Simulation summary

loss of one H atom from adsorbed CH₃N to the Mo(111) surface, leaving CH₂N* and H* by harmonic transition-state theory on r²SCAN+rVV10//rev-vdW-DF2 (remark: the same calculation in rev-vdW-DF2 missed its lab check on barriers) -> log10 of the rate constant of the forward reaction in s⁻¹ at 200 °C 8.6, log10 of the rate constant of the forward reaction in s⁻¹ at 300 °C 9.2, log10 of the rate constant of the forward reaction in s⁻¹ at 400 °C 9.7, log10 of the backward rate constant in site⁻¹ s⁻¹ at 300 °C and unit coverages 6.2
splitting of SiHOC(CH₃)(CHC(CH₃)(O))* on Ni(111) into co-product adsorbates acetylacetonate (acac*) and SiH*, acac: acetylacetonate by harmonic transition-state theory on r²SCAN+rVV10//rev-vdW-DF2 (remark: the same calculation in rev-vdW-DF2 missed its lab check on barriers) -> log10 of the rate constant of the forward reaction in s⁻¹ at 200 °C 5.5, log10 of the rate constant of the forward reaction in s⁻¹ at 300 °C 6.8, log10 of the rate constant of the forward reaction in s⁻¹ at 400 °C 7.8, log10 of the backward rate constant in site⁻¹ s⁻¹ at 300 °C and unit coverages 9.4
Me-amd* + H₂O₂* → HMe-amd* + OOH* on the Cu(111) surface, HMe-amd: N,N'-dimethylacetamidine, Me-amd: N,N'-dimethylacetamidinate by harmonic transition-state theory on rev-vdW-DF2 (remark: this method missed its lab check on barriers; a lower minimum lies just before the saddle) -> log10 k_fwd (s⁻¹ per site, unit coverages) at 200 °C 12.1, log10 k_fwd (s⁻¹ per site, unit coverages) at 300 °C 11.8, log10 k_fwd (s⁻¹ per site, unit coverages) at 400 °C 11.5
the reaction Rh(acac)(CO)2* → Rh(CO)2* + acac* on Rh(111) precovered with 5.1 O per nm², 1.57 nm² cell, acac: acetylacetonate by harmonic transition-state theory on rev-vdW-DF2 (remark: this method missed its lab check on clean surfaces' barriers; the barrier may be too high, as the path starts above the reactants' lowest state; may be too fast, as any rise to the separated fragments isn't counted) -> log10 of the rate constant of the forward reaction in s⁻¹ at 200 °C -0.6, log10 of the rate constant of the forward reaction in s⁻¹ at 300 °C 2.0, log10 of the rate constant of the forward reaction in s⁻¹ at 400 °C 3.8, log10(reaction probability per collision from the gas) at 300 °C, site blocking by the layer ignored 0.0
elementary step TaI₅* + * → TaI₄* + I* on TaSi₂(101̄2) with Si termination by harmonic transition-state theory on optB88-vdW//rev-vdW-DF2 (remark: the same calculation in rev-vdW-DF2 missed its lab check on barriers; the saddle has no imaginary mode on a rigid slab; the saddle is mainly another motion than the bond's breaking; further bonds break past the saddle) -> log10 of the rate constant of the forward reaction in s⁻¹ at 200 °C 11.4, log10 of the rate constant of the forward reaction in s⁻¹ at 300 °C 11.6, log10 of the rate constant of the forward reaction in s⁻¹ at 400 °C 11.8, log10 of the reaction probability per gas-surface collision at 300 °C 0.0
the reaction Ru(C6H6)* + O* → Ru* + cyclo[CH(O)CHCHCHCHCH]* on Ru(10-15) by harmonic transition-state theory on optB88-vdW//rev-vdW-DF2 (remark: the same calculation in rev-vdW-DF2 missed its lab check on barriers; the saddle is only one stage's, and another may be higher; DFT didn't follow the whole path) -> log10 k_fwd (s⁻¹ per site, unit coverages) at 200 °C -12.3, log10 k_fwd (s⁻¹ per site, unit coverages) at 300 °C -8.1, log10 k_fwd (s⁻¹ per site, unit coverages) at 400 °C -5.1, log10 of the backward rate constant in site⁻¹ s⁻¹ at 300 °C and unit coverages 6.9
the reaction cyclo[CH2CH2CH2CH2CH]* → cyclo[CH2CH2CH2CHCH]* + H* on Co/Si-terminated CoSi2(110) by harmonic transition-state theory on optB88-vdW//rev-vdW-DF2 (remark: the same calculation in rev-vdW-DF2 missed its lab check on barriers) -> log10 of the rate constant of the forward reaction in s⁻¹ at 200 °C 5.7, log10 of the rate constant of the forward reaction in s⁻¹ at 300 °C 7.0, log10 of the rate constant of the forward reaction in s⁻¹ at 400 °C 8.0, log10 of the backward rate constant in site⁻¹ s⁻¹ at 300 °C and unit coverages 5.5
the reaction Mo(NH3)(OH)* → Mo(H2O)(NH2)* on Mo/N-terminated β-Mo2N(001) by harmonic transition-state theory on rev-vdW-DF2 (remark: this method missed its lab check on barriers; only an estimate, as no saddle converged; further bonds break past the saddle) -> log10 of the rate constant of the forward reaction in s⁻¹ at 200 °C 2.4, log10 of the rate constant of the forward reaction in s⁻¹ at 300 °C 4.4, log10 of the rate constant of the forward reaction in s⁻¹ at 400 °C 5.7, log10 of the reverse rate constant in s⁻¹ at 300 °C 7.1
reaction AlH(N(CH3)2)* → AlH* + N(CH3)2* on Al-terminated θ-CuAl2(001) by harmonic transition-state theory on optB88-vdW//rev-vdW-DF2 (remark: the same calculation in rev-vdW-DF2 missed its lab check on barriers; the surface itself rearranges) -> log10 of the rate constant of the forward reaction in s⁻¹ at 200 °C 3.6, log10 of the rate constant of the forward reaction in s⁻¹ at 300 °C 5.4, log10 of the rate constant of the forward reaction in s⁻¹ at 400 °C 6.7, log10 of the backward rate constant in site⁻¹ s⁻¹ at 300 °C and unit coverages 9.0
reaction SiCl2I2* → SiCl2I* + I* on Si-terminated ZrSi2(021) (axes c < a < b) by harmonic transition-state theory on optB88-vdW//rev-vdW-DF2 (remark: the same calculation in rev-vdW-DF2 missed its lab check on barriers; the saddle is mainly another motion than the bond's breaking) -> log10 of the rate constant of the forward reaction in s⁻¹ at 200 °C 12.4, log10 of the rate constant of the forward reaction in s⁻¹ at 300 °C 12.3, log10 of the rate constant of the forward reaction in s⁻¹ at 400 °C 12.2, log10 of the backward rate constant in site⁻¹ s⁻¹ at 300 °C and unit coverages -2.4, log10 of the reaction probability per gas-surface collision at 300 °C 0.0
reaction HfNBr* + H* → HfN* + HBr* on Hf/N-terminated HfN(100) by harmonic transition-state theory on optB88-vdW//rev-vdW-DF2 (remark: the same calculation in rev-vdW-DF2 missed its lab check on barriers; the program warned about an electronic state; freeing the products takes more than this barrier; only an estimate, as no saddle converged; a reactant or product has no intact minimum) -> log10 k_fwd (s⁻¹ per site, unit coverages) at 200 °C -20.9, log10 k_fwd (s⁻¹ per site, unit coverages) at 300 °C -14.8, log10 k_fwd (s⁻¹ per site, unit coverages) at 400 °C -10.6
the reaction Ni(tmeda)Cl2* + Al(C2H5)2* → Ni(tmeda)Cl* + Al(C2H5)2Cl* on Al/Ni-terminated NiAl(110), tmeda: tetramethylethylenediamine by harmonic transition-state theory on r²SCAN+rVV10//rev-vdW-DF2 (remark: the same calculation in rev-vdW-DF2 missed its lab check on barriers; further bonds break past the saddle) -> log10 k_fwd (s⁻¹ per site, unit coverages) at 200 °C 9.1, log10 k_fwd (s⁻¹ per site, unit coverages) at 300 °C 9.6, log10 k_fwd (s⁻¹ per site, unit coverages) at 400 °C 9.9, log10 of the backward rate constant in site⁻¹ s⁻¹ at 300 °C and unit coverages 4.1
loss of one H atom from adsorbed IrH(PF₃)₂ to the Ir(111) surface, leaving Ir(PF₃)₂* and H* by harmonic transition-state theory on r²SCAN+rVV10//rev-vdW-DF2 (remark: the same calculation in rev-vdW-DF2 missed its lab check on barriers) -> log10 of the rate constant of the forward reaction in s⁻¹ at 200 °C 11.5, log10 of the rate constant of the forward reaction in s⁻¹ at 300 °C 11.8, log10 of the rate constant of the forward reaction in s⁻¹ at 400 °C 12.0, log10 of the backward rate constant in site⁻¹ s⁻¹ at 300 °C and unit coverages 11.7
the reaction WCl* → W* + Cl* on Si-terminated tetragonal WSi2(112) by harmonic transition-state theory on rev-vdW-DF2 (remark: this method missed its lab check on barriers) -> log10 of the rate constant of the forward reaction in s⁻¹ at 200 °C -2.3, log10 of the rate constant of the forward reaction in s⁻¹ at 300 °C 0.3, log10 of the rate constant of the forward reaction in s⁻¹ at 400 °C 2.1, log10 of the backward rate constant in site⁻¹ s⁻¹ at 300 °C and unit coverages 8.9
BO(a) → B(a) + O(a) dissociation step on the W(110) facet by harmonic transition-state theory on r²SCAN+rVV10//rev-vdW-DF2 (remark: the same calculation in rev-vdW-DF2 missed its lab check on barriers) -> log10 of the rate constant of the forward reaction in s⁻¹ at 200 °C 2.3, log10 of the rate constant of the forward reaction in s⁻¹ at 300 °C 4.1, log10 of the rate constant of the forward reaction in s⁻¹ at 400 °C 5.4, log10 of the backward rate constant in site⁻¹ s⁻¹ at 300 °C and unit coverages -0.8
dissociation of adsorbed CH₃N into adsorbed CH₂N and H on the Al/Sc-terminated Al₃Sc(111) surface by harmonic transition-state theory on optB88-vdW//rev-vdW-DF2 (remark: the same calculation in rev-vdW-DF2 missed its lab check on barriers) -> log10 of the rate constant of the forward reaction in s⁻¹ at 200 °C 4.1, log10 of the rate constant of the forward reaction in s⁻¹ at 300 °C 5.6, log10 of the rate constant of the forward reaction in s⁻¹ at 400 °C 6.7, log10 of the backward rate constant in site⁻¹ s⁻¹ at 300 °C and unit coverages 9.9